cyclic CH2CH2CH2CHCH adsorbed on Si-terminated Mo3Si(110); detailed balance with unit sticking on optB88-vdW//rev-vdW-DF2 (remark: the same calculation in rev-vdW-DF2 missed its lab check on binding energies); log10 of the desorption rate constant in s⁻¹ (200 °C): 9.5; log10 of the desorption rate constant in s⁻¹ (300 °C): 10.9; log10 of the desorption rate constant in s⁻¹ (400 °C): 11.9
reaction TaCl5(g) + e⁻ → TaCl4⁺(g) + Cl(g) + 2e⁻; B2GP-PLYP-D3(BJ)//ωB97X-D3(BJ) (remark: not checked against measurements); thermochemical threshold energy at 0 K: 10.75 eV
an isolated pair of neutral Ge and Hf atoms, lowest electronic state found, relative to the separate atoms; scalar-relativistic CCSD(T) (remark: not checked against measurements; lacks spin-orbit coupling, which matters here); interaction energy (1 Å apart): 175.2 eV; interaction energy (1.1 Å apart): 111.2 eV; interaction energy (1.2 Å apart): 70.90 eV; interaction energy (1.3 Å apart): 45.37 eV; interaction energy (1.4 Å apart): 28.82 eV; interaction energy (1.5 Å apart): 18.05 eV
a-In-Zn-O (cation ratio In:Zn = 1:3), Zn atom (bonded to 3 O and 1 H; to 4 O without the defect; 1.76 Å from the defect) at interstitial H (charge -1; as H on metal; nearest metals Zn at 1.6 Å, Zn at 1.8 Å, In at 2.2 Å, Zn at 2.6 Å and Zn at 3.4 Å); DFT-r2SCAN (remark: such values missed their lab check; a learned potential made the glass; usually not the lowest form at this charge; includes a lasting rearrangement of the glass); quadrupole coupling C_Q of ⁶⁷Zn: 25.1 MHz; field-gradient asymmetry η: 0.48
o-Hf0.5Zr0.5O2 (Pca2₁, polar), (111)-oriented film at +1% biaxial strain, single Hf16Zr16O64 special quasirandom structure, lowest unconstrained polarization-switching path found for 32 formula units; HSE06 on r²SCAN+rVV10 geometries; calculated band gap (at the transition state): 5.72 eV
oxygen vacancy near the Al2O3/Al0.25Ga0.75N(0001) interface, a-Al2O3/Al0.25Ga0.75N(000-1) N-face, interface 2, 3.9 Å into the a-Al2O3, site bonded to 4 Al; TASK (remark: one site in one model; one charge is only metastable; the glass itself may hold the carrier; a lower structure may be missing; the same calculation in HSE06 missed its lab check); transition level above valence band of Al0.25Ga0.75N (+2/+1): 4.35 eV
surface reaction Ti(C2H5)F3(ads) + H(ads) → TiF3(ads) + C2H6(ads) on γ-TiAl(110), Al-terminated; rev-vdW-DF2 (remark: this method missed its lab check; a much lower path may exist); activation barrier from the separately adsorbed reactants: 1.23 eV
Ru(0001) surface with a 1/4 ML p(2×2) oxygen adlayer in hcp hollow sites, B atom (in BH2; bonded to 2 H, and to O and 3 Ru of the surface) of reacted BH3 (split into BH2 (on O and Ru) and H (on Ru)), surface coverage 0.99 nm⁻²; PBEsol ΔSCF on r²SCAN+rVV10 geometries (remark: not checked against measurements; other products may be lower); core-level B 1s binding-energy shift (relative to B bonded to 3 H in gaseous BH3, after adding the adsorbate-free surface's work function): -3.03 eV
copper dialuminide (CuAl2) (I4/mcm, No. 140), Ar at a vacancy trap on the Cu sublattice; r²SCAN+rVV10 on rescaled r²SCAN geometries (remark: not checked against measurements; the small cell strains the interstitial, raising its energy); log10 of the vacancies per host atom needed to trap half of the Ar (100 °C): -24.8; log10 of the vacancies per host atom needed to trap half of the Ar (400 °C): -14.3; log10 of the vacancies per host atom needed to trap half of the Ar (800 °C): -9.4
Mo (single atom) / free-standing pristine 1L 1T-ZrS2; RPBE on r²SCAN+rVV10 geometries (remark: not checked against measurements); barrier to pass through the sheet from where it lands: 2.36 eV
the aqueous cleavage of the Si-C bond of Si(NH2)3-CH2SiH3 (a cluster model of SiCN) by HF, 3 further explicit waters, etchant at 1 mol/L, associative path; PBE0-D3(BJ)/SMD//B3LYP-D4 (remark: this method missed its lab check; the change with temperature is unreliable; probably overstates the barrier, as another protonated group would leave first); log10 of the Eyring rate per bond in s⁻¹ (80 °C, 1 mol/L of etchant): -5.8
single F-for-O substitution in an amorphous InGaZnO4 model obtained by cooling at 3 K ps⁻¹, host O site (original neighbors: Ga 1.82 Å, Zn 1.91 Å, In 2.07 Å), Fermi level: CBM, references: 1/2 F2, 1/2 O2; HISS (remark: a learned potential made the glass; not checked against measurements; one site in one model); formation energy (charge +1): 0.24 eV
the reaction CH3CHC* → CH2CHC* + H* on Al-terminated RuAl(100); rev-vdW-DF2; C-H distance in the transition state (breaking bond): 1.51 Å; magnitude of the transition state's imaginary frequency (rigid slab): 1336 cm-1; net Bader charge on the adsorbate in the transition state: -1.93 e; zero-point correction to the forward barrier: -0.16 eV
vapor-phase CH3OH addition to MoOCl3 producing Mo(CH3O)(OH)Cl3; ωB97X-D3(BJ); reaction entropy at 298 K and 1 bar: -169.7 J/(mol K); zero-point contribution to the reaction enthalpy: 5.2 kJ/mol
hydroxylated rutile SnO2(110), with 4.7 terminal OH and 4.7 bridging OH per nm², (dimethylamino)trimethylsilane adsorbed, 1.29 nm² cell, gas at 10 Pa; transition-state theory on HSE06-D3(BJ)//r²SCAN+rVV10 (remark: not checked against measurements; a lower, reacted state exists; sensitive to the slab's thickness); log10 of the equilibrium fractional coverage by the intact molecule, ignoring reactions (250 °C): -6.4
HfCl4 adsorbed on Ge(100)-(2×1) with one SH and one H per dimer, all SH on the same side of the row, adsorbed as the whole molecule, 0.78 per square nanometre; r²SCAN+rVV10; net Bader charge on the adsorbate: -0.14 e; vacuum level shift on adsorption: 0.84 eV
amorphous In-Ga-Zn-O (In:Ga:Zn = 4:2:3), In atom (bonded to 5 O; 2.81 Å from the defect) at interstitial H (charge +1; as a hydroxyl; nearest metals Zn at 2.4 Å, In at 2.4 Å, In at 2.7 Å, In at 2.8 Å and In at 3.0 Å); DFT-r2SCAN (remark: not checked against measurements; a learned potential made the glass; without the cell's charged background, about 0.2 eV higher per unit of positive charge; with the core hole its sign may differ); initial-state In 1s binding-energy shift (relative to its element's mean in the defect-free film): 0.43 eV; initial-state In 1s binding-energy shift (relative to the same atom without the defect): 0.29 eV
bare (100) face of TiN vs. amorphous Al2O3 with 7.2 OH per nm², initial uptake of tricarbonyl(cycloheptatriene)molybdenum after the inhibitor butanal (100 Pa; a full layer wherever it stays), gas-phase precursor at a pressure of 10 Pa; transition-state theory on rev-vdW-DF2//r²SCAN+rVV10 (no better than guessing on published processes) (remark: this method missed its lab check on sticking probabilities; first steps on ideal surfaces, not a film's selectivity; one patch of a glass that a learned potential made; the slab has a lower form; this approach missed its lab check on selectivity; uptake on Al2O3 is rough; uptake on TiN(100) may be too low); log10 of the uptake rate on TiN(100) over that on Al2O3 (350 °C): -19.6
the gas-phase reaction InH2(nPr) → InH + C3H8; transition-state theory on ωB97M(2)//PBE0-D3(BJ) (remark: not checked against measurements); log10 of the high-pressure rate constant in s⁻¹ (200 °C): -11.6; log10 of the high-pressure rate constant in s⁻¹ (300 °C): -7.3; log10 of the high-pressure rate constant in s⁻¹ (400 °C): -4.3
1T-HfS2 (P-3m1), Y on Hf's site; DFT-HSE06; distance from the Y atom to its nearest neighbour, S (charge -1): 2.66 Å; displacement of the Y atom from the lattice site (charge -1): 0.00 Å
bare m-HfO2(001) surface, ordered monolayer of the thiol C10H5F17S (R-SH → RS* + H*, R = 1H,1H,2H,2H-perfluorodecyl, H* on a surface anion), grafting density 3.79 molecules/nm², 1 per simulation cell; r²SCAN+rVV10 on rev-vdW-DF2 geometries (remark: this kind of calculation missed its lab check; such changes were mostly too negative); change in work function on coating (the step in the vacuum level, with no band bending): 0.42 eV
amorphous In-Ga-Zn oxide (In:Ga:Zn = 1:1:4), Zn atom (bonded to 5 O; 3.15 Å from the defect) at an O vacancy holding one H (charge -1; as H on metal; the missing O was bonded to 1 In, 1 Ga and 1 Zn; nearest metals Ga at 2.0 Å, In at 2.1 Å, Zn at 2.4 Å, In at 3.2 Å and Zn at 3.5 Å); HSE06 on r²SCAN geometries (remark: such values missed their lab check; a learned potential made the glass; it may ionize in a larger cell; metals trap two of the electrons, and in HSE06 such forms are almost never as stable as charge +1); quadrupole coupling C_Q of ⁶⁷Zn: -9.1 MHz
amorphous In-Ga-Zn oxide (In:Ga:Zn = 1:4:1), Ga atom (bonded to 5 O; to 6 O without the defect; 2.52 Å from the defect) at interstitial H (charge +1; as a hydroxyl; nearest metals Ga at 2.5 Å, Ga at 2.5 Å, Ga at 2.7 Å, Ga at 2.7 Å and Ga at 2.8 Å); HSE06 on r²SCAN geometries (remark: such values missed their lab check; a learned potential made the glass); quadrupole coupling C_Q of ⁷¹Ga: 17.1 MHz
the gas-phase dissociative electron attachment e⁻ + GaF3(CO) → GaF2(CO)⁻ (as loosely held pieces) + F; ωB97M-V//ωB97X-D3(BJ) (remark: not checked against measurements); thermochemical threshold energy at 0 K: 2.45 eV
cyclo-CH2CHCHCH2CHCHCHCH_ads at the Cu(111) surface; detailed balance with unit sticking on r²SCAN+rVV10//rev-vdW-DF2 (remark: the same calculation in rev-vdW-DF2 missed its lab check on binding energies); log10 of the desorption rate constant in s⁻¹ (200 °C): 3.5; log10 of the desorption rate constant in s⁻¹ (300 °C): 5.9; log10 of the desorption rate constant in s⁻¹ (400 °C): 7.6
amorphous Si3N4 film surface with NH2 and NH site densities of 4.3 and 4.3 nm⁻², respectively, tricarbonyl(trimethylenemethane)ruthenium adsorbed on a full inhibitor layer of CF3COOH (bound by CF3COOH + NH2* → C2O2F3* + NH3; 3.4 per nm²), less one molecule per cell,, surface cell area 1.16 nm², p = 10 Pa; transition-state theory on ωB97M-V//r²SCAN+rVV10 (remark: not checked against measurements; one patch of a glass that a learned potential made; the slab has a lower form; with estimated vibrations); log10 of the equilibrium fractional coverage by the intact molecule, ignoring reactions (250 °C): -6.9
amorphous In-Ga-Zn-O (In:Ga:Zn = 2:1:2), O atom (bonded to 1 In and 3 Ga; 3.56 Å from the defect) at interstitial H (charge +1; as a hydroxyl; nearest metals Ga at 2.4 Å, In at 2.4 Å, In at 2.7 Å, Zn at 2.8 Å and Zn at 3.0 Å); DFT-r2SCAN (remark: not checked against measurements; a learned potential made the glass; without the cell's charged background, about 0.2 eV higher per unit of positive charge; with the core hole its sign may differ); initial-state O 1s binding-energy shift (relative to its element's mean in the defect-free film): 0.57 eV; initial-state O 1s binding-energy shift (relative to the same atom without the defect): 0.18 eV
bare Ir(111), Cl atom (bonded to Mo) of intact adsorbed MoOCl4, coverage 0.98 per nm²; r²SCAN ΔSCF on r²SCAN+rVV10 geometries (remark: not checked against measurements; partly dissociated, with a bond stretched by over 18%; at best metastable, as a reacted form is lower); initial-state part of the Cl 2p3/2 shift (relative to Cl bonded to Mo in gaseous MoOCl4, after adding the adsorbate-free surface's work function): -0.55 eV
amorphous Al2O3 on amorphous InGa3Zn2O8, O atom (bonded to 3 Al at 1.80 to 1.89 Å; 4.8 Å into the amorphous Al2O3 from the interface) in a stack; DFT-HSE06 (remark: one small model of the interface); intrinsic-atomic-orbital (IAO) charge of O (ground state): -0.88 e
short-circuited SrIrO3/KNbO3/SrIrO3 (001) capacitor with a tetragonal P4mm film and IrO2-terminated electrodes, 17 cation planes thick, ending in KO, cubic perovskite SrIrO3 strained to fit the film, abrupt single-domain model, planes counted from the interface that the polarization points away from; r²SCAN+rVV10 (remark: not checked against measurements); density of states at the Fermi level in cation plane 7: 1.3e-06 per eV per cation; density of states at the Fermi level in cation plane 8: 2.9e-06 per eV per cation; density of states at the Fermi level in cation plane 9: 2.8e-07 per eV per cation; density of states at the Fermi level in cation plane 10: 4.3e-06 per eV per cation; density of states at the Fermi level in cation plane 11: 6.3e-07 per eV per cation; density of states at the Fermi level in cation plane 12: 7.6e-05 per eV per cation
gaseous CuCp, name: (cyclopentadienyl)copper; ωB97M-V//ωB97X-D3(BJ) (remark: not checked against measurements; a structure keeps a stray imaginary mode); adiabatic electron affinity: 0.72 eV; anion vertical detachment energy: 1.07 eV
the aqueous cleavage of the Si-N bond of Si(NH2)3-NH2 (a cluster model of silicon nitride) by HF with HCl, 3 further explicit waters, etchant at 1 mol/L, its parts already together, an alternative to the lowest path found, associative path; DLPNO-CCSD(T)/CBS//B3LYP-D4 plus ωB97M-V/SMD solvation (remark: this method missed its lab check; ωB97M-V's Si-N barriers are far below those from measured etch rates); Gibbs energy barrier at 25 °C (largest rise from the reactants or any minimum reached first): 43.2 kJ/mol